{"compound": "rhombohedral Ti2B2N", "space_group": "#166", "method": "r2SCAN+rVV10", "total magnetic moment per atom [μB per atom]": 0.00}
{"compound": "cubic TlBaH3", "space_group": "#221", "method": "r2SCAN+rVV10", "total magnetic moment per atom [μB per atom]": 0.00}
{"compound": "Hf2MoTc3", "space_group": "R-3m", "method": "DFT-r2SCAN", "total magnetic moment per atom [μB per atom]": 0.00}
{"compound": "rhombohedral ULi6O6", "space_group": "#166", "method": "DFT-r2SCAN", "total magnetic moment per atom [μB per atom]": 0.00}